Simulation summary

bare Ru(0001) slab, surface Ru atom (bonded to 9 Ru, and to Cl of the adsorbate; level with the adsorbate-free surface's top heavy atom; one of 5 alike) beside the adsorbed product of the step SiH2Cl* → SiH2* + Cl* (earlier: SiH2Cl2 dissociates at its bond to Cl), adsorbate coverage of 0.99 per nm²; r2SCAN on r2SCAN+rVV10 geometries (remark: two H had left the Si atom beforehand, which the equation doesn't show; the product may have lower forms); ground-state Bader charge of Ru: 0.08 e; Bader charge on Ru in the core-hole state, including the charge of the hole: -0.20 e; initial-state Ru 3d5/2 CLS range over like atoms (max − min): 0.12 eV
bare RuAl(110) surface, surface Ru atom (bonded to 2 H, 6 Al and 4 Ru; 0.1 Å above the adsorbate-free surface's top heavy atom) beside reacted CoCp2 (split into C10H8Co (on Ru) and 2 × H (on Ru)), adsorbate coverage of 1.00 per nm²; r2SCAN on r2SCAN+rVV10 geometries (remark: other products may be lower); ground-state Bader charge of Ru: -1.53 e; Bader charge on Ru in the core-hole state, including the charge of the hole: -1.41 e